{"compound": "Ni2Pt2Mn", "space_group": "C2/m", "method": "GGA-PBEsol", "remark": "not the ground state", "volume [Å³/atom]": 12.8}
{"compound": "Sn2Mg2Sr", "space_group": "I4/mmm", "system": "ε_[110] = +2.4%, uniaxial", "method": "r2SCAN-L", "volume [Å³/atom]": 28.1}
{"compound": "KHS", "space_group": "I4/m", "method": "PET-OMat-S (machine-learned potential)", "volume [Å³/atom]": 21.2}
{"compound": "magnesium cyanamide", "space_group": "R-3m", "method": "BEEF-vdW", "volume [Å³/atom]": 11.2}
{"compound": "Zr2HfN", "space_group": "Immm", "method": "PET-MAD-S 1.6 (machine-learned potential)", "volume [Å³/atom]": 18.2}
{"compound": "AlGa3AsSb3", "space_group": "Cm", "method": "sX-LDA", "volume [Å³/atom]": 26.3}
{"compound": "CSi3", "space_group": "R3m", "method": "GGA-PBEsol", "volume [Å³/atom]": 14.2}
{"compound": "Cs3VO4", "space_group": "Imm2", "method": "GGA-PBEsol", "volume [Å³/atom]": 23.3}
{"compound": "TiZr2Se3S3", "space_group": "P1", "method": "HSE06+D3(BJ)", "volume [Å³/atom]": 21.5}
{"compound": "SnMoHf", "space_group": "I4mm", "method": "r2SCAN+SOC", "volume [Å³/atom]": 19.2}
{"compound": "ordered Cs2S0.5Se0.5", "space_group": "P4/mmm", "method": "MS-B86bl", "volume [Å³/atom]": 51.1}
{"compound": "Hf2GeTiO8", "space_group": "Cmm2", "method": "GGA-PBEsol", "volume [Å³/atom]": 11.2}